{"formula": "Ti2CdBaO6(211) surface", "sg": "Fm-3m, cubic", "xc": "DFT (r2SCAN)", "ionisation energy [eV]": 6.30}
{"formula": "CuAg2O4", "sg": "P2_1/c, monoclinic", "xc": "r2SCAN+U", "remark": "without LO-TO splitting", "highest optical phonon frequency at Γ [cm-1]": 606}
{"formula": "Ni3MgO4", "sg": "Pm-3m, cubic", "xc": "r2SCAN+U", "theoretical direct gap Eg^dir [eV]": 3.99}
{"formula": "Cu3Mn", "sg": "Pm-3m, cubic", "xc": "DFT (r2SCAN)", "rigidity modulus [GPa]": 54, "elastic modulus [GPa]": 142}
{"formula": "corundum-type Ga2O3", "xc": "DFT (r2SCAN)", "κL along the highest-κ direction at room temperature (r2SCAN, BTE) [W m-1 K-1]": 16.95}
{"formula": "GaIrGe", "sg": "P4mm, tetragonal", "xc": "DFT-PBEsol", "bulk modulus B [GPa]": 146}
{"formula": "Ga2Mn6VNa3As8", "sg": "P-3m1, trigonal", "case": "double counting: fixed, bands: r2scan, kelvin: 600", "xc": "r2SCAN+DMFT at 600 K with a fixed double counting", "resistivity change with the assumed scattering rate scaled by 0.1 [%]": 6, "S²σ (paramagnetic, DMFT, T = 600 K) [μW/(cm K²)]": 0.4, "electronic contribution to the thermal conductivity of the paramagnetic phase at 600 K (DMFT) [W m-1 K-1]": 2.1}
{"formula": "NiCs2O4(112) surface", "sg": "Pnma, orthorhombic", "case": "NM calculation", "xc": "r2SCAN+U", "surface formation energy [J/m²]": 0.37}
{"formula": "Cu4Si5S8", "sg": "I-4m2, tetragonal", "xc": "hybrid DFT (HSE06)", "E_form [eV/atom]": -0.46}
{"formula": "Th2Bi2O6Se", "sg": "Pnnm, orthorhombic", "xc": "Meep, on r2SCAN with the gap of HSE06", "wire-grid extinction ratio (ER) at λ = 248 nm [dB]": 45.3, "optical transmission through the wire-grid polarizer (WGP) at 248 nm [%]": 42}
{"formula": "InS", "sg": "I4/mcm, tetragonal", "xc": "hybrid DFT (HSE06)", "theoretical energy gap [eV]": 0.69, "experimental value": "InS (orthorhombic, Pnnm): band gap = 2.07 eV (4.2 K)"}
{"formula": "TlCuZrSe3", "sg": "Cmcm", "case": "temperature: 900, bands: hse06, carriers: holes, doping: 19", "xc": "AMSET without the carriers' screening of phonons (r2SCAN's bands fitted to HSE06's, with spin-orbit coupling)", "μh (AMSET, 900 K) [cm2/V·s]": 6, "AMSET-calculated p-type mobility at 900 K along the axis with the second-highest mobility [cm2/V·s]": 6, "Fröhlich scattering fraction for holes in the impurity-free crystal at 900 K [%]": 98, "1/τ_POP (holes, pure crystal, 900 K) [per ps]": 428.2, "hole mobility at p = 10¹⁹ cm⁻³ and 900 K (AMSET) [cm2/V·s]": 6, "electrical conductivity σ computed with AMSET for 10¹⁹ cm⁻³ hole doping at 900 K [S/cm]": 10}
{"formula": "Ru8Zn3Te19", "sg": "Pmn2_1, orthorhombic", "xc": "DFT (r2SCAN)", "rigidity modulus [GPa]": 60, "elastic modulus [GPa]": 148}
{"formula": "ordered GaSb0.5P0.5", "sg": "I-42d, tetragonal", "xc": "DFT (r2SCAN)", "V/N [Å³/atom]": 24.1}
{"formula": "Ga2Mn6Ba3KAs8", "sg": "P-3m1, trigonal", "xc": "DFT (r2SCAN)", "V/N [Å³/atom]": 24.6}
{"formula": "CsAu4", "sg": "P-6m2", "xc": "r2SCAN+rVV10", "V/N [Å³/atom]": 33.0}
{"formula": "LuZrCo4", "sg": "F-43m", "case": "(210) surface, no spin", "xc": "DFT-PBEsol", "surface formation energy [J/m²]": 2.52}
{"formula": "Mg3Si5As6", "sg": "R3", "xc": "r2SCANh", "theoretical direct gap Eg^dir [eV]": 2.44, "theoretical SOC-corrected band gap [eV]": 1.91, "mass per unit volume [g/cm3]": 3.45, "signed distance to the hull of all other phases (positive above) [meV per atom]": 35}
{"formula": "IrLaSb3(211) surface", "sg": "Pbcm, orthorhombic", "xc": "DFT (r2SCAN)", "work function φ [eV]": 4.03}
{"formula": "Pt2CuCaO6", "sg": "Cmmm, orthorhombic", "case": "temperature: 300", "xc": "hybrid DFT (HSE06)", "four-phonon scattering rate normalized to the total rate for heat-carrying phonons at room temperature (BTE at the HSE06 level) [%]": 5.4, "phonon MFP at 50% of cumulative κL at room temperature from the HSE06 Boltzmann transport equation [nm]": 143.1}
{"formula": "ZrHfCaN3", "sg": "P3m1, trigonal", "case": "wavelength: 555, thickness: 200", "xc": "DFT-PBEsol", "minimum principal-axis plasma energy ħω_p,min [eV]": 3.00, "second-highest principal plasma energy divided by the highest": 1, "optical transmission window width above the lowest-energy plasmon [eV]": 0.00, "reflectivity R(λ = 555 nm) [%]": 15, "−Re(ε)/Im(ε) at a wavelength of 555 nm": 0.00, "CIELAB lightness": 48}
{"formula": "TaAlSrBaO6", "sg": "F-43m, cubic", "case": "temperature: 300, mass of: Ba, mass: 87.6", "xc": "Boltzmann equation in the hybrid HSE06, with Ba's mass set to 87.6", "κC/(κP + κC) at room temperature (phonon BTE, HSE06, mass substitution on one element) [%]": 5.75, "proportion of heat-carrying phonon scattering due to 4-phonon interactions at room temperature (Peierls-Boltzmann equation, HSE06 hybrid functional, one element assigned a different mass) [%]": 8.6, "κL-weighted median phonon MFP at room temperature (HSE06 BTE, one element's atomic mass modified) [nm]": 31.0, "κL along a at room temperature (HSE06 BTE, one element's mass changed) [W m-1 K-1]": 6.38, "b-axis lattice thermal conductivity κ_lat at room temperature with mass substitution on one element (HSE06, phonon BTE) [W m-1 K-1]": 6.38, "c-axis lattice thermal conductivity κl at room temperature from Boltzmann transport with the HSE06 hybrid functional and a modified mass for one element [W m-1 K-1]": 6.38}
{"formula": "Cu2YKP2", "sg": "P-3m1, trigonal", "xc": "r2SCAN+rVV10", "rigidity modulus [GPa]": 44, "elastic modulus [GPa]": 107}
{"formula": "Y3N2", "sg": "Pnma", "xc": "DFT (r2SCAN)", "rigidity modulus [GPa]": 73, "elastic modulus [GPa]": 180}